polar orthorhombic (Pca21) HfO2 with Sr on 3.12% of the cation sites and compensating vacancies on 1.56% of the O sites, zero stress, single Hf31SrO63 SQS, single domain, axis 1 ∥ long axis, axis 3 ∥ P (fluorite reference); r2SCAN+rVV10 (remark: not checked against measurements); elastic constant C11 391 GPa; elastic constant C22 390 GPa; elastic constant C33 387 GPa; elastic constant C23 126 GPa; elastic constant C13 116 GPa; elastic constant C12 150 GPa
unmodified cobalt (0001), ordered monolayer of the phosphonic acid C11H25O4P (R-PO(OH)2 → RPO3H* + ½ H2, R = 11-hydroxyundecyl), grafting density 3.81 molecules/nm², 1 per simulation cell; rev-vdW-DF2; number of gauche bonds in the tails 0 per cell; mean number of bonds to the surface 3 per molecule; mean bond length from the molecule's O to the surface's Co 2.13 Å
gas-phase ligand exchange IrCp(CO)2 + Al(CH3)3 → Ir(CH3)(CO)2 + Al(CH3)2Cp; PBE0-D3(BJ)//ωB97X-D3(BJ) (remark: not checked against measurements); reaction enthalpy at 298 K 162.1 kJ/mol
formation of rearranged NSi2H6⁺ from Si(NSi2H6) by electron impact in the gas phase (other products: Si + 2e⁻); CCSD(T)//ωB97X-D3(BJ) (remark: not checked against measurements); thermochemical threshold energy at 0 K 10.29 eV
Cu interstitial in a-Ge2As3Se5, net charge -1, Fermi energy at midgap, cell average over ground-state sites; r2SCAN+rVV10 on r2SCAN geometries (remark: not checked against measurements; a learned potential made the glass; the guest binds to a flaw of the glass in some cells; the glass settled further in some cells); solution energy (against bulk Cu) 0.46 eV; solution energy (against a free Cu atom) -3.67 eV
boron solute at the Σ11[1-10](113) symmetrical tilt grain boundary in face-centered cubic rhodium, most favorable interstitial site, 1 solute per 0.84 nm² of boundary; DFT (r2SCAN) (remark: this method missed its lab check); segregation energy from an interstitial site in bulk Rh (negative if bound) -0.84 eV
reaction Mo(N(CH3)2)(NH3)* → Mo(HN(CH3)2)(NH2)* on Mo/N-terminated β-Mo2N(001); harmonic transition-state theory on r2SCAN+rVV10//rev-vdW-DF2 (remark: the same calculation in rev-vdW-DF2 missed its lab check on barriers); log10 of the forward rate constant in s⁻¹ (200 °C) -0.5; log10 of the forward rate constant in s⁻¹ (300 °C) 2.1; log10 of the forward rate constant in s⁻¹ (400 °C) 3.9; log10 of the backward rate constant in s⁻¹ (300 °C) 1.6
one Re atom on free-standing graphene with a single C vacancy whose 3 rim atoms are replaced by N; RPBE on r2SCAN+rVV10 geometries (remark: not checked against measurements; a trap on the path costs more to leave; leaving the opening costs more); barrier to pass through the sheet from where it lands 2.10 eV
otherwise hydrogen-terminated silicon (001)-(2×1) with one germanium atom just below the adsorption site, reaction Cl* + H* → HCl(g) (recombinative desorption) at the two atoms of one dimer (Si-Cl and Si-H), 2.36 nm² surface cell; r2SCAN+rVV10 (remark: not checked against measurements); reaction energy (to the separated products) 3.07 eV
the reaction Ti(CH3)Cl3* + Si* → Ti(CH3)Cl2* + SiCl* on Si-terminated C54-TiSi2(111); rev-vdW-DF2 (remark: this method missed its lab check; the surface itself rearranges; the barrier may be too low, as DFT didn't follow the whole path); activation barrier from the separately adsorbed reactants 0.54 eV
α-cristobalite SiO2(101) with 4.9 single silanols per nm², reaction O-Mo(NtBu)2(NMe2)* → O-Mo(NtBu)(NMe2)(NH)* + Me2C=CH2 (alkene elimination; following O-H* + Mo(NtBu)2(NMe2)2 → O-Mo(NtBu)2(NMe2)* + HNMe2; the grafted Mo is bonded to one O of the surface), 1.63 nm² cell; HSE06-D3(BJ)//r2SCAN+rVV10 (remark: not checked against measurements; a lower path may exist); activation barrier (from an intermediate) 2.36 eV; reverse barrier (from an intermediate) 0.80 eV; overall barrier (largest rise from any state to a later one, desorption included) 2.46 eV
the aqueous cleavage of the Si-O bond of Si(OH)2-O in the ring Si(OH)2O(SiH2O)4 (a cluster model of SiO2) by water, 3 further explicit waters, in pure water, associative path; r2SCAN-D4/SMD//B3LYP-D4 (remark: this method missed its lab check); Gibbs energy of the reactant complex relative to the separated reactants (25 °C) 1.5 kJ/mol; Gibbs energy of the first transition state relative to the separated reactants (Si-O forms, 25 °C) 48.3 kJ/mol; Gibbs energy of the first intermediate relative to the separated reactants (adduct, 25 °C) 44.7 kJ/mol; Gibbs energy of the second intermediate relative to the separated reactants (adduct, 25 °C) 69.3 kJ/mol; Gibbs energy of the third intermediate relative to the separated reactants (adduct, 25 °C) 67.7 kJ/mol; Gibbs energy of the product complex relative to the separated reactants (25 °C) 15.1 kJ/mol